First-principles data

At the r²SCAN+U level, Co2O(CO3)2 (C2) shows a number of electrons in occupied 3d states per Co atom of 6.8, a DOS-weighted average of E − E_VBM over occupied Co 3d states of -4.25 eV, a number of electrons in occupied 2p states per C atom of 1.4, a DOS-weighted average of E − E_VBM over occupied C 2p states of -6.02 eV, a number of electrons in occupied 2p states per O atom of 4.8 and a DOS-weighted average of E − E_VBM over occupied O 2p states of -3.25 eV.

According to r²SCAN, ScAgGe (Pnma) has a calculated Eg of 0.00 eV.

According to r²SCAN, NiPd2Ga8 (C2/m) has a magnitude of e²qQ/h at the Pd site of 26.9 MHz and a frequency of the uppermost Pd NQR line of 7.35 MHz.

At the r²SCAN level, LiBiSe2 (R-3m) shows a ΔE_hull of 0.0 meV per atom, an atomisation energy per atom of 3.05 eV per atom, a calculated density of 6.38 g/cc and an energy of formation including the spin-orbit interaction of -0.744 eV per atom.

At the r²SCAN level, SrCuCrSe3 (P2_1/m) shows a mean Bader effective charge QB of Sr of 1.50 e, a mean Bader effective charge QB of Cu of 0.29 e, a mean Bader effective charge QB of Cr of 1.28 e and a mean Bader effective charge QB of Se of -1.03 e.

At the r²SCAN level, La4PdN (C2/c) shows a number of electrons in occupied 2p states per N atom of 3.9 and a barycentre of the filled part of the N 2p band referenced to the Fermi energy of -3.33 eV.

At the r²SCAN+U level, NiFeO(PO4) (Pnma) shows a mean atomic spin moment of nickel including its induced spin density of 2 μB and a mean atomic spin moment of iron including its induced spin density of 5 μB.

At the r²SCAN level, BaCu4TiO(PO4)4 (P4212) shows an electron density-of-states effective mass of 9.8 m0, an effective DOS Nc (T = 300 K) of 7.7e+20 cm⁻³, a splitting between the lowest CB and the next like-spin CB of 0.00 eV, a valence-band hole effective mass of 32 m0, a hole DOS mass mdh of 20 m0 and a VB effective density of states at 300 K of 2.2e+21 cm⁻³.